{"compound": "amorphous Ga-Zn oxide (Ga:Zn = 1:1)", "system": "O atom (of those within 4 Å) whose 1s level changes most at an O vacancy (charge +2)", "method": "r2SCAN with half a core hole", "remark": "such values missed their lab check; a learned potential made the glass; most sites include a lasting rearrangement of the glass", "onset of the O K-edge absorption (where the cross-section reaches 0.25 Mb, with 1 eV broadening, calibrated to ZnO's measured peak, mean over 36 sites) [eV]": 532.46, "onset of the O K-edge absorption (where the cross-section reaches 0.25 Mb, with 1 eV broadening, calibrated to ZnO's measured peak, lowest of 36 sites) [eV]": 531.59, "onset of the O K-edge absorption (where the cross-section reaches 0.25 Mb, with 1 eV broadening, calibrated to ZnO's measured peak, highest of 36 sites) [eV]": 533.30, "scatter (1σ) of the onset of the O K-edge absorption (over 36 sites) [eV]": 0.47, "onset of the O K-edge absorption (where the cross-section reaches 0.25 Mb, with 1 eV broadening, calibrated to ZnO's measured peak, mean over the 12 sites where it's bonded to 2 Ga and 1 Zn) [eV]": 532.42, "onset of the O K-edge absorption (where the cross-section reaches 0.25 Mb, with 1 eV broadening, calibrated to ZnO's measured peak, mean over the 3 sites where it's bonded to 2 Ga and 2 Zn) [eV]": 532.60}
{"compound": "the reaction HCOOH* → COOH* + H* on Ir(111) precovered with 1.9 (EtCp) per nm²", "system": "1.61 nm² cell", "method": "harmonic transition-state theory on optB88-vdW//rev-vdW-DF2", "remark": "the same calculation in rev-vdW-DF2 missed its lab check on clean surfaces' barriers", "log10 of the forward rate constant in s⁻¹ (200 °C)": 5.0, "log10 of the forward rate constant in s⁻¹ (300 °C)": 6.0, "log10 of the forward rate constant in s⁻¹ (400 °C)": 6.6, "log10 of the backward rate constant in s⁻¹ (300 °C, per site at unit coverages)": 2.0}
{"compound": "surface reaction Si3H8* → SiH3SiH2SiH2* + H* on silicon-terminated CoSi2(111) precovered with 6.3 CH2CHCH2/nm²", "system": "lateral cell area: 1.12 nm²", "method": "harmonic transition-state theory on RPBE//rev-vdW-DF2", "remark": "the surface itself rearranges; the layer rearranges into a higher form than its reference, and a lower one may exist; an adsorbed state may be short-lived; the barrier may be too high, as the path starts above the reactants' lowest state; the search may have missed a lower arrangement of the layer; a lower path may have been missed; only an estimate, as no saddle converged", "log10 of the backward rate constant in s⁻¹ (300 °C, per site at unit coverages)": 13.1}
{"compound": "wurtzite zinc monoxide", "system": "vacancy–silicon complex (V_Zn–Si_Zn), charge 0, C1 symmetry, local vibrational mode: the 3rd highest of 5 found about its light atoms", "method": "r²SCAN", "remark": "its lab check passed, but had no case like this; further local modes may be missing", "isotope shift of the harmonic wavenumber (³⁰Si in place of ²⁸Si at the defect's Si) [cm-1]": -11.4}
{"compound": "monoclinic hafnium(IV) oxide", "system": "vanadium incorporated on the hafnium sublattice, charge -1, spin 1, about C1 symmetry, nucleus: Hf with 7 O at 2.04 to 2.25 Å, 3.4 Å from the atom with the most spin", "method": "PBEsol on HSE06 geometries", "remark": "hardly checked against measurements for such a metal; the isotropic part lacks core polarization", "isotropic ¹⁷⁷Hf hyperfine coupling a [MHz]": 3.50, "axial ¹⁷⁷Hf hyperfine coupling b (A∥ = a + 2b) [MHz]": 0.14}
{"compound": "a 4-atom Pd cluster on monolayer 1T-PtSe2", "system": "lowest form found, unreacted with the surface", "method": "r2SCAN+rVV10", "remark": "this method missed its lab check", "binding energy per atom against isolated adatoms (positive if bound) [eV]": 0.31, "binding energy per atom against free atoms (positive if bound) [eV]": 3.03}
{"compound": "hydroxyl-terminated α-Al2O3(0001) at a bridging OH coverage of 15.3 nm⁻²", "system": "Al atom (bonded to 3 H and N, and to O of the surface) of intact adsorbed AlH3(NMe3), surface concentration Γ = 0.73 nm⁻²", "method": "r2SCAN on r2SCAN+rVV10 geometries", "Bader charge of Al (ground state) [e]": 2.29, "Bader charge of Al (with the core hole, counting its charge) [e]": 2.31, "adsorbate's gain of Bader electrons with the core hole (which overstates the charge transfer)": 0.20}
{"compound": "α-cristobalite SiO2(101) surface with 4.9 single silanol groups per nm²", "system": "band of the rock of CH3 bonded to C (mixed with the twist of CH2 bonded to C and Zn; 2 modes per cell) at the reacting site after the step Hf-O-H* + ZnEt2 → Hf-O-ZnEt* + C2H6 (earlier: HfCl4 binds at O-H and loses Cl as HCl, then H2O replaces the grafted group's Cl with OH, releasing HCl (three times)), A_cell = 1.6 nm²", "method": "rev-vdW-DF2", "remark": "not checked against measurements; the product may have lower forms", "infrared intensity (per cell, field normal to the surface) [km/mol]": 9.0}